Calculated properties

- amorphous As₃₂Ge₁₈S₁₉Se₃₁: r2SCAN+rVV10 (remark: a learned potential made the glass) average Born effective charge of As 0.70 e, average Born effective charge of Ge 2.44 e, average Born effective charge of S -1.50 e, average Born effective charge of Se -1.24 e
- amorphous Si₀.₆₂Mg₀.₃₈OxNy (N/(N+O) = 0.55): r2SCAN+rVV10 (remark: a learned potential made the glass) average Born effective charge of Mg 2.06 e, average Born effective charge of N -2.29 e, average Born effective charge of O -1.94 e, average Born effective charge of Si 3.10 e
- amorphous Si₀.₃₆C₀.₂₉N₀.₃₅ (density 2.756 g/cm³): r2SCAN+rVV10 (remark: a learned potential made the glass) average Born effective charge of C -0.84 e, average Born effective charge of N -2.63 e, average Born effective charge of Si 3.23 e
- amorphous Sb33Ge5Te62: r2SCAN+rVV10 (remark: a learned potential made the glass) average Born effective charge of Ge 2.46 e, average Born effective charge of Sb 3.49 e, average Born effective charge of Te -2.02 e
- amorphous SnO₂-Ga₂O₃-MgO (22.2 mol% MgO and 17 mol% Ga₂O₃, balance SnO₂): r2SCAN+rVV10 (remark: a learned potential made the glass) average Born effective charge of Ga 3.00 e, average Born effective charge of Mg 2.19 e, average Born effective charge of O -2.02 e, average Born effective charge of Sn 4.00 e
- amorphous Ta₂O₅-Sc₂O₃-HfO₂-SiO₂ (27.9 mol% HfO₂, 21.3 mol% Sc₂O₃ and 8.2 mol% SiO₂, balance Ta₂O₅): r2SCAN+rVV10 (remark: a learned potential made the glass) average Born effective charge of Hf 5.18 e, average Born effective charge of O -2.44 e, average Born effective charge of Sc 3.99 e, average Born effective charge of Si 3.76 e, average Born effective charge of Ta 5.94 e
- amorphous Zn₀.₈Al₀.₂O₁.₁: r2SCAN+rVV10 (remark: a learned potential made the glass) average Born effective charge of Al 2.67 e, average Born effective charge of O -1.98 e, average Born effective charge of Zn 2.06 e
- amorphous Si₀.₆₁Al₀.₁₅Mg₀.₁₃B₀.₁₁OxNy (N/(N+O) = 0.45): r2SCAN+rVV10 (remark: a learned potential made the glass) average Born effective charge of Al 2.70 e, average Born effective charge of B 1.97 e, average Born effective charge of Mg 2.09 e, average Born effective charge of N -2.18 e, average Born effective charge of O -1.86 e, average Born effective charge of Si 3.19 e